Computed values

silylated SiO2 (α-cristobalite, (101) face) with 2.4 –OSi(CH₃)₃ and 2.4 residual OH per nm², C atom (in C5H10O2; bonded to 2 O and C, and to C of the surface) of reacted tBuCOOH (turned into C6H13O2 (with CH3 from the slab, on Si)), coverage 0.61 per nm²
functional: r²SCAN ΔSCF on r²SCAN+rVV10 geometries
remark: its lab check passed, but had no case like this; one of several forms of this termination; other products may be lower
C 1s XPS peak position on a binding-energy scale zeroed at the adsorbate-free surface's vacuum level and calibrated with one measured line: 292.99 eV